* Si(100)-(2×1), with one Br on each dimer atom, one impact of a neutral 25 eV Kr atom, incident along the normal, on a line that passes 0.93 Å from Br 2.1 Å above the top and 0.70 Å from Si at the top, slab at 0 K, depths below the host's highest atom, negative above it: r2SCAN molecular dynamics (remark: one trajectory, not a mean) E$_{kin}$ of the slab at 1.3 fs 0.00 eV, E$_{kin}$ of the slab at 9.8 fs 0.00 eV, E$_{kin}$ of the slab at 18.4 fs 0.01 eV, E$_{kin}$ of the slab at 27.3 fs 0.19 eV, E$_{kin}$ of the slab at 37.7 fs 3.89 eV, E$_{kin}$ of the slab at 53.6 fs 14.46 eV